{"formula": "tetragonal CsAgSe", "sg": "P4/nmm, no. 129", "xc": "r2SCAN+rVV10", "atomic volume [Å³ per atom]": 30}
{"formula": "hexagonal TaMo4N3(20-21) surface", "sg": "P-6m2, no. 187", "xc": "r2SCAN", "E_surf [J/m^2]": 2.9}
{"formula": "orthorhombic MgZr2N3", "sg": "Pnma, no. 62", "xc": "r2SCAN, for the best-conducting or the mean polarisation", "lowest plasmon excitation energy (polarization-averaged or polarized along the best-conducting direction) [eV]": 2.19}
{"formula": "rhombohedral AgScSe2", "sg": "R-3m, no. 166", "xc": "HSE06", "calculated direct gap E_g^dir [eV]": 2.54}